DFT results

[ωB97M(2)//PBE0-D3(BJ)] gas-phase reaction Si(CH3)3(N(C(CH3)(NCH(CH3)2))(CH(CH3)2)) → CH3CH(CH3)NC(CH3)NC(CH3)CH3 + SiH(CH3)3 (remark: not checked against measurements): ΔHr(T = 298 K) = 126.0 kJ/mol